Computed values

We ran r2SCAN meta-GGA on AcThTaO6 (Cmc21, No. 36) and found that its crystal density is 9.34 g/cm³, its ΔE vs. competing phases is 23 meV atom⁻¹ and its cohesive energy is 7.56 eV/atom.
When NbRh (P4/mmm, No. 123) is calculated with DFT (PBE), the rigidity modulus is 80.1 GPa and the Young's modulus is 215 GPa.
We ran r2SCAN meta-GGA on Na2LiVH6 (P21/c, No. 14) and found that its crystal density is 1.77 g/cm³, its ΔE vs. competing phases is 62 meV atom⁻¹ and its cohesive energy is 2.47 eV/atom.
We ran r2SCAN+U on MgBe2(PO4)2 (C2, No. 5) and found that its magnetic moment per atom is 0.0 μ_B/atom.
We ran rev-vdW-DF2 on LiOH (lithium hydroxide) (P4/nmm, No. 129) and found that its calculated monolayer E_g,dir − E_g is 0.00 eV, its isolated-layer ionization energy IE (work function if metallic) is 5.27 eV, its work function difference ΔΦ between the two faces of a free-standing layer is 0.00 eV, its calculated E_g(monolayer) − E_g(bulk) is -0.40 eV and its net magnetic moment per unit area of a freestanding monolayer is 0 μB per nm².
When KYS2 (R-3m) is calculated with HSEsol, the calculated lowest direct bandgap is 3.98 eV, the crystal density is 3.17 g/cm³ and the ΔE vs. competing phases is -198 meV atom⁻¹.
When RbOH·2H2O (Pmm2) is calculated with r2SCAN+rVV10, the formation energy from the elements is -1.2 eV/atom. In the lab, RbOH(H2O)2 (phase not stated) shows a formation enthalpy of -251.73 kcal/mol (single crystal, 298 K).
When GeO2 (germanium dioxide) (P-3m1, No. 164) is calculated with r2SCAN+rVV10, the calculated VBM–CBM gap is 4.0 eV. When GeO2 (rutile, P42/mnm) is measured, the optical gap is 5.35 eV (direct-allowed transition).
We ran HSE06 hybrid DFT on LuHfHO3 (R3m, No. 160) and found that its calculated VBM–CBM gap is 5.4 eV.
When AgPb2YSe4 (Cmmm, No. 65) is calculated with r2SCAN+rVV10, the calculated VBM–CBM gap is 1.0 eV.
We ran DFT (PBEsol) on NiPt3 (C2/m, No. 12) and found that its crystal density is 19.07 g/cm³ and its DOS at E_F is 1.85 per eV per atom.
When CaFe2Ni3 (P6/mmm, No. 191) is calculated with r2SCAN meta-GGA, the crystal density is 6.41 g/cm³, the ΔE vs. competing phases is 28 meV atom⁻¹, the cohesive energy is 4.30 eV/atom and the DOS at E_F is 0.36 per eV per atom.